First-principles data

* ordered In0.5Ga0.5P (P3m1), neutral V_P defect (site 1 of 6), supercell size: 36 atoms: DFT-HSE06 net spin magnetization integrated over the cell 0.997 μ_B, largest local magnetic moment (spin contribution) 0.099 μ_B
* wolframite indium tantalate, neutral In_Ta defect, supercell size: 24 atoms: DFT-r2SCAN net spin magnetization integrated over the cell 2 μ_B, largest local magnetic moment (spin contribution) 0.462 μ_B
* Li2MnF6 (P42/mnm), neutral Li vacancy, 36-atom cell: TPSS net spin magnetization integrated over the cell 11 μ_B, largest local magnetic moment (spin contribution) 2.593 μ_B
* Cd2STe (P3m1), Sb substituting for S, under +3% of biaxial strain in the (0001) plane (on the ordered crystal's own axes), 16.7% Sb: vdW-DF-C09 (remark: doubtful: the moment doesn't fit the electron count, so bands are partly filled on this k-mesh) net spin magnetization integrated over the cell 0.543 μ_B, largest local magnetic moment (spin contribution) 0.217 μ_B
* goethite (HFeO2) (Pnma), neutral H_i defect, supercell size: 32 atoms: PBE+U net spin magnetization integrated over the cell 1 μ_B, largest local magnetic moment (spin contribution) 3.819 μ_B
* Ge4Si (C2/m), neutral Ge vacancy (site 1 of 4), 30-atom cell: r2SCAN0 (remark: doubtful) net spin magnetization integrated over the cell 0.500 μ_B, largest local magnetic moment (spin contribution) 0.192 μ_B
* ordered Sn0.2Si0.8C (R3m), neutral V_C defect (site 4 of 5), supercell size: 40 atoms: DFT-PBEsol (remark: doubtful: the moment doesn't fit the electron count, so bands are partly filled on this k-mesh) net spin magnetization integrated over the cell 1.122 μ_B, largest local magnetic moment (spin contribution) 0.183 μ_B
* barium calcium molybdenum oxide Ba2CaMoO6 (I4/m), neutral V_Ba defect, supercell size: 40 atoms: PBE+U net spin magnetization integrated over the cell 2 μ_B, largest local magnetic moment (spin contribution) 0.131 μ_B
* Ga3NO3 (R-3m), neutral Ga vacancy (next to 6 O), 28-atom cell: RPBE (remark: doubtful) net spin magnetization integrated over the cell 0.250 μ_B, largest local magnetic moment (spin contribution) 0.094 μ_B
* BaSi6N8 (Imm2), C substituting for N (site 1 of 3), 12.5% C: PBEsol+D3 net spin magnetization integrated over the cell 0.980 μ_B, largest local magnetic moment (spin contribution) 0.177 μ_B
* Ni (Fm-3m), neutral N interstitial, 27-atom cell: DFT-PBE (remark: doubtful) net spin magnetization integrated over the cell 14.19 μ_B
* Mo2SeTe3 (P3m1), neutral Te vacancy (site 2 of 6), 36-atom cell: r2SCAN+rVV10 net spin magnetization integrated over the cell 2 μ_B, largest local magnetic moment (spin contribution) 0.615 μ_B
* ordered Ge0.25Si0.75 (Pm), In_Ge defect (site 1 of 3), 1 in every 6 substituted: DFT-PBEsol (remark: doubtful) net spin magnetization integrated over the cell 0.169 μ_B, largest local magnetic moment (spin contribution) 0.015 μ_B
* HfSn2S5Se, P_S defect (site 3 of 5) in a sheet, P doping level: 10%: DFT-PBE (remark: doubtful) net spin magnetization integrated over the cell 0.333 μ_B, largest local magnetic moment (spin contribution) 0.137 μ_B
* GeSi5N8 (I-4), C substituting for N (next to 1 Ge and 2 Si), 6.25% C: DFT-PBEsol net spin magnetization integrated over the cell 0.999 μ_B, largest local magnetic moment (spin contribution) 0.347 μ_B
* gallium aluminum oxide GaAlO3 (R3), Pb_Ga defect (6-fold site), 1 in every 8 substituted: mBJ net spin magnetization integrated over the cell 1 μ_B, largest local magnetic moment (spin contribution) 0.256 μ_B
* H4CoO2Cl2 (C2/m), Te_Cl defect, Te doping level: 25%: DFT-PBEsol (remark: doubtful: it relaxed to a cell whose proportions differ from the given one's by over 8%) net spin magnetization integrated over the cell 3 μ_B, largest local magnetic moment (spin contribution) 1.377 μ_B
* ordered Hf0.5Zr0.5SiO4 (I-4m2), neutral V_Si defect (site 1 of 2), supercell size: 36 atoms: DFT-PBEsol net spin magnetization integrated over the cell 4 μ_B, largest local magnetic moment (spin contribution) 0.709 μ_B
* ordered Mg0.25Cd0.25Zn0.5O (R3m), N_O defect (next to 4 Zn), doped with 6.25% nitrogen, biaxially strained by +0.75% in the ordered crystal's own (0001) plane: DFT-PBE net spin magnetization integrated over the cell 1 μ_B, largest local magnetic moment (spin contribution) 0.373 μ_B
* nitratine (sodium nitrate) (R-3c), Ge_N defect, Ge doping level: 12.5%: DFT-PBEsol net spin magnetization integrated over the cell 0.999 μ_B, largest local magnetic moment (spin contribution) 0.168 μ_B
* Ba2ZrHfO6 (P4/mmm), neutral Ba vacancy, 30-atom cell: DFT-PBEsol (remark: doubtful: the moment doesn't fit the electron count, so bands are partly filled on this k-mesh) net spin magnetization integrated over the cell 1.705 μ_B, largest local magnetic moment (spin contribution) 0.159 μ_B
* rutile tin dioxide (P42/mnm), neutral F_i defect, supercell size: 24 atoms: DFT-PBE net spin magnetization integrated over the cell 1 μ_B, largest local magnetic moment (spin contribution) 0.279 μ_B
* MgZnO2 (P3m1), Mn substituting for Zn (site 3 of 3), 16.7% Mn: DFT (LDA) net spin magnetization integrated over the cell 4.94 μ_B, largest local magnetic moment (spin contribution) 4.442 μ_B
* H6AlO4Cl (C2/c), neutral Cu_i defect, supercell size: 48 atoms: PBE+U net spin magnetization integrated over the cell 1 μ_B, largest local magnetic moment (spin contribution) 0.178 μ_B